DFT results

LAK on r2SCAN geometries run on In-Ga-O in the amorphous phase (In:Ga at. ratio 3:1), H on metal at an O vacancy holding one H (charge +1) (remark: such values missed their lab check, which had only other elements; a learned potential made the glass; some sites include a lasting rearrangement of the glass) finished: ²H nuclear quadrupole coupling constant C_Q (mean absolute value, 12 sites) = 0.055 MHz, ²H nuclear quadrupole coupling constant C_Q (absolute value, minimum over 12 sites) = 0.027 MHz, largest absolute ²H quadrupole coupling constant C_Q among 12 sites = 0.076 MHz, ²H NQCC (C_Q) magnitude scatter (1σ, N = 12 sites) = 0.019 MHz, size of the quadrupole coupling C_Q of ²H (mean over the 3 sites where it's bonded to 3 In) = 0.031 MHz, size of the quadrupole coupling C_Q of ²H (mean over the 5 sites where it's bonded to 1 In and 1 Ga) = 0.065 MHz
PBEsol ΔSCF on r2SCAN+rVV10 geometries run on bare amorphous Al2O3, surface Al atom (bonded to 3 O, and to S of the adsorbate; 0.2 Å below the adsorbate-free surface's top heavy atom) beside intact adsorbed H2S, coverage 0.90 per nm² (remark: its lab check passed, but had no case like this; one small patch, and a learned potential made the glass; at best metastable, as a reacted form is lower) finished: Al 2p3/2 BE shift from the substrate signal = -0.48 eV
harmonic transition-state theory on r2SCAN+rVV10//rev-vdW-DF2 run on the reaction Cu(cod)* → Cu* + cod* on Al-terminated θ-CuAl2(001), cod: 1,5-cyclooctadiene (remark: the same calculation in rev-vdW-DF2 missed its lab check on barriers; the saddle has no imaginary mode on a rigid slab; the surface itself rearranges) finished: log10 of the forward rate constant in s⁻¹ at 200 °C = 4.6, log10 of the forward rate constant in s⁻¹ at 300 °C = 6.1, log10 of the forward rate constant in s⁻¹ at 400 °C = 7.2
r2SCAN with half a core hole run on amorphous oxide with a metal composition of In:Ga:Zn = 4:2:3, O atom (neighbours Ga at 1.87 Å (which has 4 O), In at 2.22 Å (6 O), In at 2.32 Å (6 O)), defect-free quenched configuration #1, spectral broadening 1 eV, measured ZnO peak used as the energy calibration standard (remark: such values missed their lab check; a learned potential made the glass) finished: oxygen K-edge XAS onset (0.25 Mb cross-section threshold) = 531.26 eV, absorption-weighted mean photon energy ⟨E⟩ at the O K edge from 528 to 548 eV = 537.99 eV, energy of the 1st of 2 peaks in the oxygen K-edge X-ray absorption spectrum = 533.1 eV, O K-edge XAS peak position (peak 2 of 2) = 536.5 eV
RPBE run on F at the Σ7 (321)[-111] symmetric tilt grain boundary in fcc Rh, 1.23 solute atoms per nm² (remark: the same calculation in r2SCAN missed its lab check) finished: ΔE_seg of the lowest-energy segregation site vs. the most stable bulk Rh site (negative = favourable) = -1.29 eV
ωB97X-D3(BJ) run on gas-phase ligand exchange Ta((CH3)3CN)(N(CH3)2)3 + AlH3 → TaH((CH3)3CN)(N(CH3)2)2 + AlH2(N(CH3)2) finished: entropy of reaction at 298 K and 1 bar = 43.1 J/(mol K), ΣZPE(products) − ΣZPE(reactants) = 5.8 kJ/mol
PBEsol on HSE06 geometries run on diamond cubic Si (space group Fd-3m), interstitial C next to interstitial F, charge 0, spin 1/2, about Cs symmetry, nucleus: C with 3 Si at 1.79 to 1.87 Å, part of the defect and with the most spin (remark: sensitive to the k-mesh) finished: ¹³C isotropic hyperfine parameter a_iso = 25.8 MHz, anisotropic ¹³C HFC A_aniso (A∥ = A_iso + 2A_aniso) = 27.4 MHz, ∫(ρ↑ − ρ↓) dV over the atom's Voronoi cell = 0.317 electrons
r2SCAN-D4/SMD//B3LYP-D4 run on cleavage of the Ge–Si bond by aqueous OH⁻ in the GeH(GeH3)2-SiH3 cluster model of SiGe, 3 extra explicit H2O, [etchant] = 1 M, direct route, no adduct (remark: this method missed its lab check; ωB97M-V's barriers for Ge and SiGe are far above those from measured etch rates) finished: largest free energy barrier at 25 °C measured from the reactants or any preceding minimum = 126.0 kJ/mol, log₁₀(k_TST/s⁻¹) per bond (25 °C, [etchant] = 1 M) = -9.3
LAK on r2SCAN geometries run on amorphous oxide with a metal composition of In:Ga:Zn = 3:1:2, O atom (neighbours Zn at 1.95 Å (which has 3 O), In at 2.17 Å (6 O), In at 2.20 Å (6 O), In at 2.23 Å (6 O); 2.58 Å from the defect) at interstitial H (charge 0; as H on metal; nearest metals Zn at 1.7 Å, Zn at 1.8 Å, Zn at 3.0 Å, In at 3.6 Å and In at 3.7 Å) (remark: a learned potential made the glass; the structure isn't a minimum in HSE06; this form is never the stable one in HSE06) finished: s-projected atomic spin population (PAW sphere) = 0.003 electrons, l = 1 projected spin population in the atom's PAW augmentation sphere = 0.101 electrons
RPBE//rev-vdW-DF2 run on Al(CH3)3Br(a) + MoO2Br(a) → Al(CH3)2Br(a) + MoO2(CH3)Br(a) on a Mo(111) surface (remark: close to its periodic image, so may depend on the cell's size; only an estimate, as no saddle converged; further bonds break past the saddle) finished: E_act vs. separately adsorbed reactants = 0.73 eV
optB88-vdW//rev-vdW-DF2 run on *CH3CHC → *CH2CHC + *H over Ru(10-15) (remark: the same calculation in rev-vdW-DF2 missed its lab check) finished: energy barrier for the surface reaction from the adsorbed initial state = 0.11 eV
r2SCAN+rVV10 run on BPSG with an atomic ratio B:P:Si = 3:2:14 (modeled as Si28B6P4O75), reaction P-O + NH3 → P-NH2 + H-O of one molecule with one P-O bond, for cleavage of one typical P–O bond of length 1.58 Å, P center bound to 4 O, departing O bound to 1 B and 1 P, P–O–B angle 140° (remark: barely checked against measurements; the glass is a bond-switching model; other bonds change too; probably about 0.2 eV too low, to judge by coupled cluster on molecules) finished: transition-state energy relative to the gas-phase molecule and pristine glass = 1.64 eV